Calculated properties

[DFT (PBE)] NaRbNbSe2 [#156]: formation energy from the elements = -0.62 eV/atom
[MACE-MPA-0 (machine-learned potential)] TiWSi4 [Cmmm]: lowest optical-branch frequency at the BZ center (negative for an imaginary mode) = 136.6 1/cm